DFT results

amorphous Al2O3 with 7.2 OH/nm², inhibitor layer of butylphosphonic acid (bound by BuPO3H2 + OH* → PC4H10O3* + H2O), 1.11 nm² supercell / optB88-vdW//r2SCAN+rVV10 (remark: r2SCAN+rVV10 missed its lab check on layers' densities and losses; one patch of a glass that a learned potential made; the slab has a lower form) / full-layer coverage, until sites run out or further molecules gain over 1.2 eV less than the first 5.4 molecules per nm²
amorphous SiO2 with 4.1 OH per nm², inhibitor layer of pinacolborane (bound by HBpin + H* → BC6H12O2* + H2), 1.45 nm² cell / ωB97M-V//r2SCAN+rVV10 (remark: r2SCAN+rVV10 missed its lab check on layers' densities and losses; one patch of a glass that a learned potential made; sensitive to the site; the slab has a lower form; this layer may not form) / full-layer coverage, until sites run out or further molecules gain over 1.0 eV less than the first 2.8 molecules per nm²
clean (0001) facet of Ru, inhibitor layer of butyltrihydroxysilane (bound by Si(nBu)(OH)3 → SiC4H11O3* + ½ H2), 1.57 nm² supercell / rev-vdW-DF2//r2SCAN+rVV10 (remark: r2SCAN+rVV10 missed its lab check on layers' densities and losses) / full-layer coverage, until sites run out or further molecules gain over 1.3 eV less than the first 5.1 molecules per nm²
clean (110) facet of W, inhibitor layer of pentanenitrile (bound by BuCN → C5H8N* + ½ H2), 1.48 nm² supercell / optB88-vdW//r2SCAN+rVV10 (remark: r2SCAN+rVV10 missed its lab check on layers' densities and losses) / full-layer coverage, until sites run out or further molecules gain over 2.0 eV less than the first 2.7 molecules per nm²
clean (110) facet of Mo, inhibitor layer of chlorotrimethylsilane (bound by SiMe3Cl → SiC3H9* + Cl*), 1.54 nm² supercell / RPBE//r2SCAN+rVV10 (remark: r2SCAN+rVV10 missed its lab check on layers' densities and losses; its electronic state is in doubt) / full-layer coverage, until sites run out or further molecules gain over 0.7 eV less than the first 2.0 molecules per nm²
amorphous HfO2 with 6.7 OH per nm², inhibitor layer of 1,2-ethanedithiol (bound by ethanedithiol + OH* → C2H5S2* + H2O), 1.19 nm² cell / ωB97M-V//r2SCAN+rVV10 (remark: r2SCAN+rVV10 missed its lab check on layers' densities and losses; one patch of a glass that a learned potential made; the full layer is unfavourable at 200 °C and 100 Pa) / full-layer coverage, until sites run out or further molecules gain over 0.7 eV less than the first 3.3 molecules per nm²
clean (111) facet of Cu, inhibitor layer of butyl(dimethylamino)dimethylsilane (bound by SiMe2(nBu)(NMe2) → SiC8H20N* + ½ H2), 1.48 nm² supercell / optB88-vdW//r2SCAN+rVV10 (remark: r2SCAN+rVV10 missed its lab check on layers' densities and losses) / full-layer coverage, until sites run out or further molecules gain over 0.5 eV less than the first 1.3 molecules per nm²